Simulation summary

gas-phase dissociation Ru(cod)(CO) → Ru(CO) + cod, cod: 1,5-cyclooctadiene by B2GP-PLYP-D3(BJ)//ωB97X-D3(BJ) (remark: not checked against measurements) => bond strength (BDE, 0 K) 3.18 eV
interstitial oxygen in amorphous indium gallium zinc oxide (In:Ga:Zn = 3:1:1), site whose relaxed q = 0 state is a peroxy group, bonds in Å: first O to Ga 1.97 and In 2.19, second O to Zn 2.01 and In 2.20 by HSE06 (relaxed in HSE06) (remark: a learned potential made the glass; not checked against measurements, and a related check on crystals missed; one site in one model; a lower form of another sort isn't counted) => defect correlation energy U_eff -1.39 eV